DFT results

We ran r2SCAN+rVV10 on TiN(100)/ZrSe$_3$(001) (remark: this method failed a lab check: work of separation) and found that its work of separation is 1.00 J m⁻². We ran r2SCAN+rVV10 on Nb$_2$O$_5$(100)/rhombohedral MoS$_2$(0001) and found that its work of separation is 0.376 J m⁻², its minimum interfacial distance is 3.00 angstrom and its interface dipole potential is 0.188 eV. We ran r2SCAN+rVV10 on F-43m AlP(110) on P-3m1 Mg3Sb2(0001) and found that its work of separation is 1.03 J m⁻², its minimum interfacial distance is 2.47 angstrom and its interface dipole potential is 1.51 eV. We ran r2SCAN+rVV10 on ThIr$_5$(0001)/AlSb(111)A, fit 2 (remark: this method failed a lab check: work of separation) and found that its work of separation is 3.10 J m⁻².